Q: What does r2SCAN with semicore states give for an O atom (bonded to 2 In, 1 Ga and 1 Zn at 1.83 to 2.63 Å) in low-density amorphous structure of InGaZnO4 at 5.24 grams per cubic centimetre (no defects, quench #2) (remark: such values missed their lab check; a learned potential made the glass)?
A: The nuclear quadrupole coupling constant C_Q of ¹⁷O is 4.22 MHz.